According to r2SCAN, an O atom (bonded to 2 In and 2 Zn; 3.32 Å from the defect) at an O vacancy with one H 2.4 Å away (charge -1; as H on metal; the missing O was bonded to 2 In, 1 Ga and 1 Zn; the metals nearest to the vacant site are In at 1.5 Å, In at 1.8 Å, Zn at 2.6 Å, Ga at 2.9 Å and Zn at 3.7 Å) in amorphous mixed oxide of indium, gallium and zinc in the atomic proportions 5:1:3 (remark: such values missed their lab check; a learned potential made the glass; it may ionize in a larger cell; metals trap two of the electrons, and in HSE06 such forms are almost never as stable as charge +1) has a ¹⁷O quadrupole coupling C_Q (eQV_zz/h) of -2.30 MHz and a η_Q of 0.70.
At the one-shot HSE06 on r²SCAN+rVV10 orbitals and geometries level, an m-ZrO₂ (-111) slab in vacuum (P21/c, 6 cation layers) (2 H₂O per side, doping 2 La_Zr and 1 V_O per 44 Å² cell, dopants in the cation layer under the surface one) (remark: the same calculation in r2SCAN+rVV10 missed its lab check) shows a seg. energy w.r.t. mid-film (negative means favorable) of -0.264 eV per La.
According to ωB97M-V//r²SCAN+rVV10, the reaction O-H* + O-InMe(dmp)* → (O)2In(dmp)* + CH4 (later ligand exchange; following O-H* + InMe2(dmp) → O-InMe(dmp)* + CH4; the grafted In is bonded to one O and one OH of the surface; dmp = 3-dimethylaminopropyl) on bixbyite-structure In₂O₃(111) surface hydroxylated with 3.4 bridge-bonded OH per nm² (slab model with a 1.78 nm² lateral cell) (remark: not checked against measurements) has a reaction energy to separated products at the most favorable site found of 0.67 eV.
According to ωB97M-V/SMD//B3LYP-D4, the first intermediate (IM1) of the aqueous Ti(OH)₂F-OTi(OH)₃ + H₃PO₄ reaction (Ti–O cleavage, TiO₂ cluster model) (3 further explicit waters, etchant at 1 mol/L, a path on which the metal first binds the new group; at this point: with the bond whole and a new group other than water on the metal) has a Ti-O WBO (bond to leaving group) of 1.01.
At the PBEsol level, the Ti–vacancy pair moving on the Ni sublattice in Ni (nickel) (path: the lowest for long-range travel) (remark: the same calculation in RPBE missed its lab check) shows a pressure derivative of the migration barrier, dE_m/dP of 1.8 Å3, a strain derivative of the migration barrier for biaxial strain in the (111) plane (tensile positive), minimum over orientations of -43 meV/%, a maximum ∂E_m/∂ε_biax over orientations, (111) plane, tensile strain positive of -29 meV/%, a smallest signed change in migration barrier per unit tensile strain over all orientations, uniaxial stress along [100] of -91 meV/% and a highest change in migration barrier per unit tensile strain over all orientations, uniaxial stress along [100] of 51 meV/%.
According to HSE06 (partly with r²SCAN force constants) + T-matrix and Boltzmann transport, the point defect Cd_C in 4H-carborundum (P6₃mc) (4H structure, hexagonal C site, charge-neutral, spin moment 2 μ_B, 1×10²⁰ defects per cm³, at 300 K in the relaxation time approximation) (remark: the same calculation in r2SCAN missed its lab check; leaves out scattering by the defect's spin or reorientation; from a small supercell, whose images affect the defect strongly) has a frequency at which the cumulative κ_L reaches 50% of its total of 3.9 THz and a phonon mean free path ℓ at which the normalised accumulated κ is 50% of 230 nm.
According to PBEsol ΔSCF on r²SCAN+rVV10 geometries, a C atom (in C2H6Ga; bonded to 3 H and Ga) of the adsorbed product of the step GaMe3 → GaMe2* + Me* on bare Ta(110) (coverage 0.81 per nm²) (remark: its lab check passed, but had no case like this; the product may have lower forms) has a C 1s binding energy (referenced to the Fermi level, calibrated to one measured line) of 283.67 eV.
According to r2SCAN, the Sn_Hf–Nᵢ center in m-hafnium dioxide (charge state +1) has a Bader charge of one Hf atom 4.5 Å from the defect center of 2.65 e.
According to RPBE//rev-vdW-DF2, decomposition of adsorbed CF₃C(O)CCO to adsorbed CC(CF₃)O and adsorbed CO on the Rh(100) surface (remark: not checked against measurements) has a reaction energy for separately adsorbed reactants and products of -0.97 eV.
According to rev-vdW-DF2, the band of the antisymmetric Si-O stretch of O bonded to two Si (one mode per cell) at the reacting site before the step O-SiMe3* + WF6 → O-WF5* + SiMe3F (earlier: SiMe3(NMe2) binds at O-H and loses NMe2 as HNMe2) on α-cristobalite SiO₂(101) surface with 4.9 single silanol groups per nm² (computational cell 1.6 nm² in area) (remark: such values missed their lab check in r2SCAN+rVV10) has a band position (harmonic approximation) of 1043 cm-1.
At the r2SCAN level, an O atom (bonded to 4 Zn; 2.93 Å from the defect) at interstitial H (charge -1; as H on metal; nearest metals Zn at 1.6 Å, Zn at 1.6 Å, Ga at 3.0 Å, Zn at 3.5 Å and Zn at 3.6 Å) in amorphous Ga-Zn-O with Ga:Zn = 1:2 (remark: not checked against measurements; a learned potential made the glass; usually not the lowest form at this charge; includes a lasting rearrangement of the glass; without the cell's charged background, about 0.2 eV higher per unit of positive charge; with the core hole its sign may differ) shows an initial-state oxygen 1s core-electron binding energy minus its mean value in the film without defects of -0.10 eV and a change in the atom's initial-state O 1s binding energy on introducing the defect of 0.20 eV.
At the CCSD(T)//ωB97X-D3(BJ) level, the gas-phase dissociative electron attachment e⁻ + ZrCl3(NSi2H6) → ZrCl3 + NSi2H6⁻ (remark: not checked against measurements) shows a thermochemical onset at 0 K of 1.72 eV.
According to PBEsol on HSE06 geometries, the Hf_Y–Zr_Y center in cubic yttrium(III) oxide (Ia-3) (charge +1, spin 1/2, on the Y site with 6 O at a mean 2.28 Å and the Y site with 6 O at a mean 2.28 Å, about C1 symmetry, nucleus: Zr with 6 O at 2.11 to 2.26 Å, part of the defect and with the most spin) has a net unpaired spin inside the atomic Voronoi polyhedron of 0.259 electrons.
According to r2SCAN, C on B's site next to a vacancy of B in BN (F-43m) (charge +1, Cs symmetry) has an average distance between the defect C atom and 3 neighboring N atoms of 1.492 Å and a net integrated spin magnetization of 3 Bohr magnetons.
At the r²SCAN molecular dynamics level, one impact of a neutral 50 eV Ar atom on Si(100)-(2×1):F with one F per dimer Si atom (75° from the surface normal, b = 0.63 Å from F (1.5 Å above the top) and b = 1.83 Å from F (1.5 Å above the top), T_slab = 0 K, depth below the uppermost host atom, negative above) (remark: one trajectory, not a mean) shows an E_k(projectile) at t = 142.5 fs of 22.32 eV.
According to DD-RSH-CAM, the point defect Bi_Ga in ordered Ga₀.₅Al₀.₅Sb (P-4m2) (ordered alloy) has a d_NN(Bi–Sb) at q = +2 of 2.87 Å, a magnitude of the Bi displacement from its lattice site for defect charge +2 of 0.02 Å, a d_NN(Bi–Sb) at q = +1 of 2.92 Å, a magnitude of the Bi displacement from its lattice site for defect charge +1 of 0.03 Å, a d_NN(Bi–Sb) at q = 0 of 2.95 Å and a magnitude of the Bi displacement from its lattice site for defect charge 0 of 0.10 Å.
According to HSE06 on r²SCAN+rVV10 geometries, a bilayer of WSiGeN4 (N-Ge-N-W-N-Si-N from the bottom) on MoSi2N4 in AbBcBbA CaAbAaC stacking (stacking written from the bottom layer up, anion sites capitalized, lattice mismatch fully accommodated by strain) (remark: not checked against measurements) has a calculated bandgap energy of 2.13 eV.
At the r2SCAN level, an extra Ir atom in porous OSG (SiCOH) with CH3:Si = 2:3 (total charge +1, sample mean over the set of cells) (remark: not checked against measurements; the glass is a bond-switching model; a lower path may be missing; a saddle is unconfirmed) shows an activation barrier for moving 10 Å from the ground-state site of 3.76 eV.
At the rev-vdW-DF2 level, the reaction (CH3)2NNH2* → CH3N(CH2)NH2* + H* on Ru(0001) precovered with 9.8 CO per nm² (1.02 nm² cell) (remark: this method missed its lab check on clean surfaces' barriers; the layer rearranges into a higher form than its reference, and a lower one may exist) shows an activation energy from the adsorbed reactant of 0.63 eV and a ΔE_a,app (covered − clean), with gas-phase reference states of 0.35 eV.
At the ωB97X-D3(BJ) level, the transition state of the gas-phase oxidative addition RhCl(PF3) + CH3OH → RhH(CH3O)Cl(PF3) (singlet path) shows a bond-breaking O···H distance of 1.46 Å, a Mayer bond order of the breaking O–H bond of 0.28, a forming Rh–O bond length of 2.02 Å, a MBO of the forming Rh–O bond of 0.55, a forming Rh–H bond length of 1.55 Å and a MBO of the forming Rh–H bond of 0.68.
At the r2SCAN level, an O atom (bonded to 1 In and 2 Zn; 2.75 Å from the defect) at an O vacancy holding one H (charge -1; as H on metal; the missing O was bonded to 1 In, 1 Ga and 2 Zn; nearest metals Ga at 1.7 Å, Zn at 1.9 Å, In at 2.1 Å, Zn at 2.2 Å and Zn at 3.4 Å) in amorphous InGaZnO4 (cooled at 270 K/ps) (remark: not checked against measurements; a learned potential made the glass; metals trap two of the electrons, and in HSE06 such forms are almost never as stable as charge +1; without the cell's charged background, about 0.2 eV higher per unit of positive charge; with the core hole its sign may differ) shows an initial-state oxygen 1s core-electron binding energy minus its mean value in the film without defects of -0.59 eV and a change in the atom's initial-state O 1s binding energy on introducing the defect of -0.13 eV.
At the r2SCAN level, the Ge_2O≡Ge• dangling bond with added SH, near the HfO₂/Ge(001) interface (0.3 Å into the germanium from its lower (001) interface with HfO₂ (interface 2)) (remark: one site in one model; the site was built around H, so may be tight; a lower structure may be missing; a nearby site is lower; a lower state of another sort isn't counted; not checked against measurements) shows an E_bind (>0 = bound) relative to free SH•, charge 0 before and after of 1.55 eV, a binding energy (positive if bound) relative to a free SH radical, Fermi level at the VBM of Ge of 1.40 eV, a SH-radical binding energy, positive if bound, Fermi level at the gap center of Ge of 1.27 eV and a SH binding energy vs. the free radical, positive when bound, E_F at the Ge CBM of 1.14 eV.
At the HSE06 ΔSCF level, an O atom (bonded to 2 Si at 1.72 to 1.73 Å and 1 In at 2.19 Å; 4.6 Å from the defect's centre; 0.3 Å into the amorphous SiO2 from the interface) at an O vacancy (charge +2; 2.9 Å into the amorphous SiO2 from the interface) in a stack of amorphous SiO₂ on an amorphous InGaZnO₄ substrate (structural model 2) (remark: atoms' shifts narrowly missed their lab check; one small model of the interface; includes a wider rearrangement of the stack; atoms move off their sites; not converged with the cell's size) shows an O 1s CLS vs. the same atom with the defect absent of 3.25 eV.
At the r2SCAN level, an In atom (neighbours O at 2.11, 2.13, 2.16 and 2.22 Å; nearest metal In at 3.13 Å; 1.75 Å from the defect) with the most spin in its sphere at an O vacancy (charge +1; the missing O was bonded to 2 In and 1 Ga; nearest metals In at 1.8 Å, In at 2.2 Å, Ga at 2.8 Å, In at 3.2 Å and In at 3.5 Å) in amorphous mixed oxide of indium, gallium and zinc in the atomic proportions 10:1:1 (remark: not checked against measurements; a learned potential made the glass; it may ionize in a larger cell; this method's Ga and In couplings were 30 to 70% too small in two measured radicals; the isotropic part lacks core polarization; this form is never the stable one in HSE06) shows a ¹¹⁵In isotropic hyperfine coupling constant of 4362 MHz, a ¹¹⁵In hyperfine coupling tensor principal component (smallest in magnitude) of 4273 MHz, a second-strongest principal hyperfine coupling to the indium-115 nucleus of 4279 MHz and a largest-magnitude principal value of the ¹¹⁵In hyperfine tensor of 4535 MHz.
According to LAK on r²SCAN geometries, an H atom (of a hydroxyl; nearest O at 0.966 and 1.94 Å; its O has Ga at 1.96 Å (which has 4 O), Ga at 2.04 Å (5 O)) at interstitial H (charge -1; as a hydroxyl; nearest metals Ga at 2.5 Å, Zn at 2.5 Å, Ga at 2.6 Å, Ga at 2.7 Å and Ga at 2.9 Å) in amorphous Ga-Zn-O with Ga:Zn = 5:1 (remark: such values missed their lab check, which had only other elements; a learned potential made the glass; metals trap two of the electrons) has a ²H quadrupole coupling constant C_Q of 0.284 MHz and a η_Q of 0.07.
According to HSE06, F on O's site next to Sn on Zn's site in wurtzite ZnO (P63mc) (in its lowest form at each charge) (remark: the pair may not be bound; not checked against measurements) has a relaxation volume for q = +3, E_F at the VBM of 24.1 Å3, a relaxation volume in charge state +3 with the Fermi level at the conduction band minimum of 31.9 Å3, a sensitivity of the defect formation energy to biaxial tensile strain in the (001) plane, charge state +3, electron chemical potential at the VBM of -318 meV/% and a formation energy strain slope, uniaxial tension ∥ [100], q = +3, E_F − E_VBM = 0 of -90 meV/%.
According to TASK on r²SCAN geometries, InGaZnO4 (R3m) with Sc on 11.1% of the Zn sites (1.4×10²¹ cm⁻³) (crystal with Ga and Zn in separate layers, periodic array of neutral dopants, at the undoped r2SCAN lattice, no spin-orbit coupling) (remark: not checked against measurements) has a VBM shift upon doping, with host-core alignment of -0.180 eV, a remaining spectral weight at the top of the valence band of 79 %, a percentage contribution of scandium to the valence band maximum (VBM) of 0.6 %, a CBM energy of the doped crystal relative to the pristine CBM, after alignment at the host cores of -0.026 eV, a CBM spectral weight of 99 % and a Sc-projected weight of the conduction-band edge of 0.6 %.
At the rev-vdW-DF2 level, the reaction Ni(iPr-amd)2(g) + 2 SiH3CH3(g) → NiSi2(s) + 7 C2H2(g) + 4 HCN(g) + 14 H2(g) (iPr-amd: N,N'-diisopropylacetamidinate) (remark: this method missed its lab check, putting depositions too far uphill) shows a reaction energy (electronic) of 27.45 eV, a ΔG at 200 °C with each gas at 1 bar of 9.31 eV, a ΔG at 300 °C with each gas at 1 bar of 6.24 eV and a ΔG at 400 °C with each gas at 1 bar of 3.13 eV.
According to PBEsol ΔSCF on r²SCAN+rVV10 geometries, an N atom (in C4H12HfN2; bonded to 2 C and Hf, and to Ti of the surface) of the adsorbed product of the step Hf(NMe2)3* → Hf(NMe2)2* + NMe2* (earlier: Hf(NMe2)4 dissociates at its bond to NMe2) on clean anatase TiO₂(101) (surface coverage 0.86 nm⁻²) (remark: its lab check passed, but had no case like this; the product may have lower forms) has a N 1s BE (vs. E_vac of the adsorbate-free surface, one-point calibration to experiment) of 403.48 eV.
At the LAK on r²SCAN geometries level, a Ga atom (bonded to 5 O; 3.50 Å from the defect) at an O vacancy with one H 3.0 Å away (charge -1; as H on metal; the missing O was bonded to 3 Ga; the metals nearest to the vacant site are Ga at 1.0 Å, Ga at 1.8 Å, Ga at 2.5 Å, Ga at 3.0 Å and Ga at 3.2 Å) in amorphous-phase Ga₂O₃ (remark: such values missed their lab check; a learned potential made the glass; metals trap two of the electrons; includes a lasting rearrangement of the glass) shows a ⁷¹Ga quadrupole coupling constant (C_Q) of -21.4 MHz.
At the LDA level, tetragonal (P42/nmc) HfO2 with Gd on 6.25% of the cation sites and compensating vacancies on 1.56% of the O sites (clamped to the polar phase's (111) plane at -1% biaxial strain, in its own lowest orientation, one quasi-random Hf30Gd2O63 cell) (remark: the same calculation in r2SCAN+rVV10 missed its lab check; the tetragonal cell is distorted, and is tetragonal only on average) shows a ΔE vs. polar Pca21 film of 20.5 meV per formula unit.
According to RPBE-D3(0) on r²SCAN+rVV10 geometries, one H2 molecule on free-standing monolayer 1H-MoTe2 with one Te vacancy in the upper face (remark: r2SCAN+rVV10 missed its lab check on the few such cases measured; one such state, which may not be the lowest) has a ΔE for dissociative chemisorption from the free gas of -0.75 eV.